DFT results

[RPBE//r²SCAN+rVV10] Ta(110) with a terrace Cl density of 0.8 per nm², etch step *TaCl3 + *Cl → TaCl4(g) (the Ta is an adatom, and takes Cl from the terrace), 1.23 nm^2 surface supercell (remark: not checked against measurements; the open-shell product is less sure): ΔE_r for forming the separated products = 3.11 eV
[r²SCAN + Boltzmann transport with electron-phonon scattering] MgIn (P4/mmm, no. 123) (remark: this method missed its lab check): ρ_a(295 K), phonon-limited = 5.01 μΩ·cm, phonon-limited electrical resistivity along c at 295 K = 6.11 μΩ·cm, phonon-limited electrical resistivity at 295 K from the direction-averaged conductivity = 5.33 μΩ·cm, λ_mfp at 295 K, from ρλ/ρ_e-ph = 15.1 nm
[HSE06+rVV10 on r²SCAN+rVV10 geometries] single Cr atom on freestanding graphene containing a 21.8° tilt grain boundary composed of 5-7 rings (remark: the same calculation in r2SCAN+rVV10 missed its lab check): binding energy at the most stable site, relative to the free atom (positive = bound) = 0.71 eV, E_TS − E_free atom for penetration through the sheet = 5.64 eV, relative energy of the deepest site (zero: adatom on pristine sheet) = -0.46 eV, ΔE_TS for passing through the sheet (ref. adatom on pristine sheet) = 5.90 eV
[HSE06 on r²SCAN geometries] amorphous In-Ga oxide (In:Ga = 1:2), Ga atom (bonded to 5 O; 3.89 Å from the defect) at interstitial H (charge -1; as H on metal; nearest metals Ga at 1.5 Å, Ga at 2.2 Å, Ga at 2.8 Å, Ga at 3.1 Å and Ga at 3.7 Å) (remark: such values missed their lab check; a learned potential made the glass; usually not the lowest form at this charge; includes a lasting rearrangement of the glass; the sign means little, as η is near 1): C_Q(⁷¹Ga) = -15.8 MHz
[r2SCAN] wurtzite GaN alloyed with Lu at 16.7% of the cation sites, (0001) film, +1% biaxial strain, one Ga40Lu8N48 SQS (remark: not checked against measurements): thickness-mode electromechanical coupling coefficient kt² = 6.3 %
[r²SCAN+rVV10] β-Si3N4(0001) with 6.0 OH and 6.0 NH per nm², in which Cl has replaced 4.0 OH per nm², 1.50 nm^2 surface supercell (remark: from a provisional projection; the starting surface has a lower form): mean ICOHP for Cl-Si pairs where the added Cl binds to 1 Si = -7.45 eV, mean BO(Cl–Si) by ICOBI, added Cl bonded to 1 Si = 0.84
[a mean-field microkinetic model on rev-vdW-DF2 (worse than guessing on published processes)] NiSi2 growth by thermal ALD from nickel acetylacetonate, Ni(acac)2, and then SiH2I2 on silicon-terminated NiSi2(111), doses: 10 Pa for 2 s then 100 Pa for 10 s, with 5 s purges, acac: acetylacetonate (remark: this model missed its lab check; the model has no sink for the precursor's carbon, so any that stays limits growth; saturation is unsure, as dense layers rebuild the surface; no growth of NiSi2, with solid SiO2 favoured; that may be false, as this functional puts deposition too far uphill): net areal density of Ni atoms added per cycle at 300 °C = 0.00 atoms/nm², net areal density of Si atoms added per cycle at 300 °C = 0.00 atoms/nm², net areal density of Ni atoms added per cycle at 400 °C = 0.00 atoms/nm², net areal density of Si atoms added per cycle at 400 °C = 0.00 atoms/nm²
[HSE06-D3(BJ)//r²SCAN+rVV10] Si(100)-(2×1):Cl with one Cl per dimer atom, reaction SiCl4 → SiCl3* + Cl* (opening one of the surface's Si-Si bonds), simulation cell cross-section 1.18 nm² (remark: not checked against measurements): E(adsorbed products) − E(separated reactants), with the surface annealed = 1.70 eV